compound	symmetry	case	functional	remark	result
Zr2PtNiSi4	No. 6	-1% biaxial strain in the (001) plane	PET-OMat-S (machine-learned potential)	-	volume 15.1 Å³ per atom
GaAlB2N4	Amm2	-1% uniaxial strain along [100]	DFT-PBEsol	without LO-TO splitting	highest zone-center phonon 947 cm⁻¹